DFT (PBEsol) gives trigonal Ga2BP3 (No. 156) a calculated Eg of 0.73 eV. SCAN+rVV10 predicts that triclinic ordered Sn0.25Ge0.5Si0.25Te1.25S0.75 (No. 1) has a calculated Eg of 0.72 eV.